DFT results

| Crystal | Symmetry | Case | Theory | Remark | Result |
|---|---|---|---|---|---|
| Si2CGe(11-20) surface | R3m, #160 | 5.2 Å thick film | WC | - | vacuum work function 4.77 eV |
| Cd2Zn3S5(11-20) surface | R3m, #160 | 4.0 Å thick film | PET-OMat-S (machine-learned potential) | - | γ_surf 0.26 J m⁻² |
| HfMo2Nb2C5 | Imm2, #44 | - | PET-MAD-S 1.6 (machine-learned potential) | - | heat of formation -0.47 eV per atom |
| GeSi3 | P3m1, #156 | germanium-site arsenic (As_Ge) (next to 1 Ge and 3 Si), 1 out of 9 | LDA | doubtful: it includes the strain energy of another functional's geometry | substitution energy E_sub 0.45 eV |
| chalcopyrite magnesium germanium diphosphide | - | germanium-site aluminum (Al_Ge), 1 out of 8 | PET-OMAD-S+D3(BJ) (machine-learned potential) | - | substitution energy E_sub -0.36 eV |
| In2AlGaP3As | Amm2, #38 | neutral phosphorus vacancy (V_P) (next to 1 Al, 1 Ga and 2 In), relative to the pure elements, supercell of 32 atoms | SevenNet-0+D3(BJ) (machine-learned potential) | - | E_form 2.31 eV |
| B1 zinc monoxide(001) surface | - | 8.7 Å thick film | GGA-PBE | - | average nearest-neighbor distance 2.153 Å; film thickness t from the outermost nuclear positions 6.532 Å; minimum interatomic distance 2.138 Å |
| In5GaSe6 | Cm, #8 | - | PBE+D3(BJ) | - | calculated band gap 0.32 eV |
| Ga10AlInP10As2 | P1, #1 | neutral interstitial arsenic (As_i), relative to the pure elements, supercell of 24 atoms | GGA-PBEsol | - | E_form 2.45 eV |
| ZrTiO4 (zirconium titanate) | P2/c, #13 | - | GGA-PBEsol | - | minimum interatomic distance 1.917 Å |
| Zn2STe | P3m1 | (11-20) surface, 8.1 Å film | LDA | doubtful: it includes the strain energy of another functional's geometry | γ_surf 0.30 J m⁻² |
| Ta2NbSi6(001) surface | C222, #21 | 19.7 Å thick film | rev-vdW-DF2 | doubtful: it includes the strain energy of another functional's geometry | γ_surf 2.67 J m⁻² |
| PaSb2 | - | (100) film, about 9 Å thick, with As for the outermost Sb | r²SCAN | - | ionization potential (IP) 4.43 eV |
| BP (boron monophosphide) | P63/mmc, #194 | atomically thin sheet, thickness of 2 layers | r²SCAN | - | conduction band minimum below the vacuum level 4.78 eV |
| 2H-CuGaO2 | P63/mmc | (11-20) surface, 6.0 Å film | GGA-PBE | - | γ_surf 0.80 J m⁻² |
| EuCuAs | P63/mmc | neutral Cu-on-As antisite, 24-atom cell | LDA | - | M_tot per cell 56.26 μ_B; maximum local spin moment 6.550 μ_B |